Calculated properties

CdPtSi [Pnma] by MS2 (remark: doubtful: it includes the strain energy of another functional's geometry) -> ΔH_f -0.29 eV/atom
ZrMn2Zn3 [P4/mmm], -3% isotropic strain within the (001) plane by GGA-PBEsol -> V/N 14.5 Å³/atom
In2Se5 [Cc] by DFT-LDA (remark: doubtful: it includes the strain energy of another functional's geometry) -> ΔH_f -0.31 eV/atom
Ta2Nb2TiN5 [P-6m2] by PET-OMat-S (machine-learned potential) -> softest optical mode frequency at q = 0 (negative if unstable) 78.99 cm⁻¹